optB86b-vdW on r²SCAN geometries run on orthorhombic Ni₂Si (Pnma), In diffusion via vacancies, Ni sublattice, paired with V_Ni, lattice parameters b < a < c (remark: the same calculation in r2SCAN missed its lab check) finished: E_a for diffusion at constant c_v = 0.97 eV
r2SCAN run on cubic NiAl (Pm3̄m), Sb diffusion via vacancies, initial configuration Sb on Ni site plus V(Ni), ground-state pair has Sb shifted to the Al site (remark: this method missed its lab check; may not be converged with the cell's size; an upper bound) finished: E_a for diffusion at constant c_v = 1.84 eV
r2SCAN run on HfC (Fm-3m), Sc migration by the vacancy mechanism, on Hf's site, paired with a vacancy of Hf (remark: this method missed its lab check; a lower path may be missing) finished: E_a for diffusion at constant c_v = 5.02 eV
r2SCAN run on tetragonal Ru₂Al₃ (I4/mmm), Ca diffusion via vacancies, substitutional on the Ru site, paired with V_Ru (remark: this method missed its lab check) finished: E_a for diffusion at constant c_v = 2.33 eV
RPBE on r²SCAN geometries run on cubic Ni₃Si (Pm3̄m), Be diffusion via vacancies, substitutional on the Ni site, paired with V_Ni (remark: the same calculation in r2SCAN missed its lab check; an upper bound) finished: E_a for diffusion at constant c_v = 0.86 eV
optB86b-vdW on r²SCAN geometries run on V2N (P-31m), Sn migration by the vacancy mechanism, on V's site, paired with a vacancy of V (remark: the same calculation in r2SCAN missed its lab check) finished: E_a for diffusion at constant c_v = 2.17 eV
PBEsol on r²SCAN geometries run on IrSi (Pnma), Cu migration by the vacancy mechanism, on Ir's site, paired with a vacancy of Ir, axes b < a < c (remark: the same calculation in r2SCAN missed its lab check; an upper bound) finished: E_a for diffusion at constant c_v = 3.10 eV
RPBE on r²SCAN geometries run on cubic IrAl (Pm3̄m), Na diffusion via vacancies, substitutional on the Ir site, paired with V_Ir (remark: the same calculation in r2SCAN missed its lab check; an upper bound) finished: E_a for diffusion at constant c_v = 4.46 eV
PBEsol on r²SCAN geometries run on cubic NbC (Fm3̄m), Mn diffusion via vacancies, substitutional on the C site, paired with V_C (remark: the same calculation in r2SCAN missed its lab check; the ideal crystal is unstable in this method) finished: E_a for diffusion at constant c_v = 1.89 eV
RPBE on r²SCAN geometries run on hexagonal TiB₂ (P6/mmm), Ta diffusion via vacancies, substitutional on the Ti site, paired with V_Ti (remark: the same calculation in r2SCAN missed its lab check; may not be converged with the cell's size) finished: E_a for diffusion at constant c_v = 7.07 eV
optB86b-vdW on r²SCAN geometries run on orthorhombic RhSi (Pnma), Mg diffusion via vacancies, Si sublattice, paired with V_Si, lattice parameters b < a < c (remark: the same calculation in r2SCAN missed its lab check) finished: E_a for diffusion at constant c_v = 0.75 eV
optB86b-vdW on r²SCAN geometries run on hexagonal NbSi₂ (P6₂22), Ca diffusion via vacancies, substitutional on the Si site, paired with V_Si (remark: the same calculation in r2SCAN missed its lab check) finished: E_a for diffusion at constant c_v = 0.46 eV
r2SCAN run on cubic ZrC (Fm3̄m), Pt diffusion via vacancies, substitutional on the Zr site, paired with V_Zr (remark: this method missed its lab check; a lower path may be missing) finished: E_a for diffusion at constant c_v = 3.14 eV
PBEsol on r²SCAN geometries run on hexagonal TaN (P6̄2m), Re diffusion via vacancies, substitutional on the Ta site, paired with V_Ta (remark: the same calculation in r2SCAN missed its lab check; may not be converged with the cell's size) finished: E_a for diffusion at constant c_v = 3.27 eV
r2SCAN run on orthorhombic ZrSi₂ (Cmcm), Zn diffusion via vacancies, replacing Si, paired with a vacancy on the Si sublattice, axis lengths c < a < b (remark: this method missed its lab check) finished: E_a for diffusion at constant c_v = 1.48 eV
RPBE on r²SCAN geometries run on ZrN (Fm-3m), Ir migration by the vacancy mechanism, on N's site, paired with a vacancy of N (remark: the same calculation in r2SCAN missed its lab check) finished: E_a for diffusion at constant c_v = 3.07 eV
PBEsol on r²SCAN geometries run on trigonal Ni₂Al₃ (P3̄m1), vanadium diffusion via vacancies, substitutional on the Al site, paired with V_Al (remark: the same calculation in r2SCAN missed its lab check; an upper bound) finished: E_a for diffusion at constant c_v = 0.62 eV
PBEsol on r²SCAN geometries run on cubic RuAl (Pm3̄m), Sb diffusion via vacancies, initial configuration Sb on Ru site plus V(Ru), ground-state pair has Sb shifted to the Al site (remark: the same calculation in r2SCAN missed its lab check; may not be converged with the cell's size; an upper bound) finished: E_a for diffusion at constant c_v = 2.28 eV
optB86b-vdW on r²SCAN geometries run on tetragonal WSi₂ (I4/mmm), Ca diffusion via vacancies, substitutional on the Si site, paired with V_Si (remark: the same calculation in r2SCAN missed its lab check; may not be converged with the cell's size) finished: E_a for diffusion at constant c_v = 0.50 eV
optB86b-vdW on r²SCAN geometries run on orthorhombic Mo₂C (Pbcn), Sc diffusion via vacancies, substituting for Mo, with an Mo vacancy partner, cell setting a < c < b (remark: the same calculation in r2SCAN missed its lab check) finished: E_a for diffusion at constant c_v = 2.58 eV
RPBE on r²SCAN geometries run on Ti2CN (I41/amd), In migration by the vacancy mechanism, an ordered alloy, on Ti's site, paired with a vacancy of Ti (remark: the same calculation in r2SCAN missed its lab check) finished: E_a for diffusion at constant c_v = 3.81 eV
r2SCAN run on tetragonal IrO₂ (P4₂/mnm), La diffusion via vacancies, substitutional on the Ir site, paired with V_Ir (remark: this method missed its lab check; a structure wasn't relaxed in its final electronic state) finished: E_a for diffusion at constant c_v = 3.51 eV
optB86b-vdW on r²SCAN geometries run on cubic ScAl (Pm3̄m), Y diffusion via vacancies, substitutional on the Sc site, paired with V_Sc (remark: the same calculation in r2SCAN missed its lab check; the whole cell distorts, so it may depend on the cell's size; an upper bound) finished: E_a for diffusion at constant c_v = 1.49 eV
RPBE on r²SCAN geometries run on trigonal W₂C (P3̄1m), Be diffusion via vacancies, substitutional on the W site, paired with V_W (remark: the same calculation in r2SCAN missed its lab check) finished: E_a for diffusion at constant c_v = 2.33 eV